Simulation summary

- α-In$_2$Se$_3$-type monolayer of Al$_2$S$_2$Se (S-Al-Se-Al-S from the bottom), AbCaB stacking with sixfold metals and central anion centred, polar-form lattice: HSE06 on r2SCAN+rVV10 geometries (remark: not checked against measurements) relative energy with respect to the polar structure 109.77 meV per 5-atom cell
- corundum (Al$_2$O$_3$), Al-site La, most favourable atomic arrangement for each defect charge: DD-r2SCAN (remark: not checked against measurements) ΔV$_{rel}$ (q = +2, E$_F$ = E$_V$) 20.7 Å3, relaxation volume for q = +2, E$_F$ at the CBM 36.8 Å3
- non-crystalline ZrF$_4$, reaction Zr(OCH3)2* + F* + Si(CH3)3(OCH3)(g) → Zr(OCH3)3* + SiF(CH3)3(g) at a top Zr atom (originally bonded to 6 F), periodic surface cell, 1.39 nm² in area: RPBE//r2SCAN+rVV10 (remark: not checked against measurements; a state may be metastable; one site of one small amorphous model) reaction energy of the ligand's uptake 0.11 eV
- Mo diffusion along the Σ7 (21-30)[0001] symmetric tilt grain boundary in hcp Ru: r2SCAN (remark: this method missed its lab check) activation energy for diffusion along [4-510] (including any defect formation energy) 3.75 eV
- GaAs:Y (F-43m, [Y] = 1.4×10²¹ cm⁻³, 6.25% of the Ga sublattice), periodic dopants in the neutral charge state, lattice vectors of the r2SCAN-relaxed undoped host, spin-orbit effects omitted: LAK on r2SCAN geometries (remark: not checked against measurements) folding-corrected conduction band slope dE/dk relative to the undoped band's, at the energy one electron per dopant would fill up to 0.94, spectral weight of the unfolded conduction band at the hypothetical E$_F$ for n = N$_{dopant}$ 69 %, Y contribution to the conduction band at the energy reached by filling it with one electron per dopant 16 %, contribution of the replaced host atom to the conduction band before doping, at the Fermi level for one electron per dopant 3.9 %
- Si, F interstitial adjacent to a substitutional S impurity, q = 0, S = 1/2, approximate Cs symmetry: PBEsol on HSE06 geometries (remark: probably depends on the cell's size; sensitive to the k-mesh) total spin population on the F atoms 0.02 electrons, total spin population on the S atoms 0.03 electrons, total spin population on the Si atoms 0.95 electrons
- amorphous InGaZnO4 with 6.9 OH per nm², band of the antisymmetric W-F stretch of F bonded to W (mixed with the Ga-O stretch of OH bonded to Ga and In; 2 modes per cell) at the reacting site after the step O-H* + O-WF5* → (O)2WF4* + HF (earlier: WF6 binds at O-H and loses F as HF), 1.2 nm² cell: rev-vdW-DF2 (remark: not checked against measurements; one small patch, and a learned potential made the glass; the product may have lower forms) integrated IR absorption intensity per cell, polarised along the surface normal 12 km/mol
- β-Ga2O3 (C2/m), Ir on Ga's site, octahedral Ga site, neutral, 1e20 defects/cm³, axes b < c < a: r2SCAN + T-matrix and Boltzmann transport (remark: this method missed its lab check) lattice contribution to the thermal conductivity parallel to a at 300 K 12.9 W m-1 K-1, phonon thermal conductivity in the b direction at 300 K 20.7 W m-1 K-1, lattice thermal conductivity κ$_L$ along c* at 300 K 16.6 W m-1 K-1
- reaction Ni(CH2CHCH2)(Cp)* → Ni(Cp)* + CH2CHCH2* on Ni/Si-terminated NiSi(111) precovered with 4.3 I per nm², slab area 1.16 × 10⁻¹⁴ cm² per cell: r2SCAN+rVV10//rev-vdW-DF2 (remark: the same calculation in rev-vdW-DF2 missed its lab check on clean surfaces' barriers; the layer rearranges into a higher form than its reference, and a lower one may exist; the clean surface was searched harder than the layer; it binds differently on the clean surface) coverage-induced shift of the transition-state energy from its clean-surface value, both relative to the gas phase 1.70 eV
- H interstitial near the amorphous SiO$_2$/monolayer MoS$_2$ interface, 0.4 Å on the monolayer MoS$_2$ side of interface 2, bonded to 1 oxygen at charge +1 but to 1 sulfur at charge -1: r2SCAN+rVV10 (remark: one site in one model; one charge is only metastable; the same calculation in HSE06 missed its lab check) (+1/0) charge transition level above the VBM of monolayer MoS$_2$ 1.80 eV
- amorphous In-Ga-Zn-O (In:Ga:Zn = 10:1:1), In atom (bonded to 6 O at 2.10 to 2.28 Å), non-defective cell, melt-quench realization 6: r2SCAN (remark: such values missed their lab check, which had only other elements; a learned potential made the glass; the sign means little, as η is near 1) ¹¹⁵In quadrupolar coupling constant C_Q -180 MHz, quadrupolar asymmetry parameter η$_Q$ 0.92
- β-Si$_3$N$_4$ (#176), Ir interstitial, charge 0, spin 1/2, about C1 symmetry, nucleus: Ir with 3 N at 2.23 to 2.43 Å and 1 Si at 2.34 Å, part of the defect and with the most spin: PBEsol on HSE06 geometries N↑ − N↓ in the atom's Voronoi cell 0.731 electrons
- the product complex of the gas-phase protolysis InCp + HCl → InCl + CpH, singlet: ωB97X-D3(BJ) S − S(separated reactants) at 298 K and 1 bar -109.5 J/(mol K), overall charge on the first reactant's atoms by Hirshfeld (stockholder) partitioning 0.33 e
- amorphous In-Ga-Zn oxide (In:Ga:Zn = 2:1:3), O atom (bonded to 1 In, 1 Ga and 2 Zn at 1.85 to 2.33 Å), defect-free, quenched sample 4: HSE06 on r2SCAN geometries (remark: such values missed their lab check; a learned potential made the glass) ¹⁷O quadrupolar coupling constant C_Q 2.35 MHz
- product complex of the gas-phase ligand exchange Hf(N(CH3)2)3Cp + AlH3 → HfH(N(CH3)2)2Cp + AlH2(N(CH3)2), S = 0: ωB97M-V//ωB97X-D3(BJ) (remark: not checked against measurements) enthalpy relative to the separated reactants at 298 K -176.8 kJ mol⁻¹
- MoP (#187), Ta diffusion via vacancies, Mo sublattice, paired with V_Mo, rich limits at the elemental references or the onset of spontaneous vacancy formation, other compounds not considered: PBEsol on r2SCAN geometries (remark: the same calculation in r2SCAN missed its lab check; a structure wasn't relaxed in its final electronic state; diffusion in real samples may be far faster) E$_a$ for diffusion, equilibrium c$_v$, Mo-rich 6.60 eV, E$_a$ for diffusion, equilibrium c$_v$, P-rich 5.07 eV